Bi4B6O15 (C2/c) by r²SCAN shifted to the HSE06 gap → principal refractive index at 589 nm (43° from a) 2.16, refractive index n along [010] at λ = 589 nm 2.17, n(589 nm) at 35° from c 2.18
YAgSe2 (#8) by r²SCAN shifted to the HSE06 gap → refractive index nearly perpendicular to (100) at a wavelength of 589 nm 2.94, n(589 nm) at 6° from c 3.10, refractive index n along [010] at λ = 589 nm 3.13
BaV2TeO8 (#12) by r²SCAN shifted to the HSE06 gap → principal refractive index at 589 nm (25° from a) 2.26, n(589 nm) at 22° from c 2.31, refractive index n along [010] at λ = 589 nm 2.42
Cs2Tl2PtO6 (#12) by r²SCAN shifted to the HSE06 gap → n(589 nm, E ⊥ ab) 2.10, refractive index n along [010] at λ = 589 nm 2.54, index of refraction along a at a wavelength of 589 nm 2.56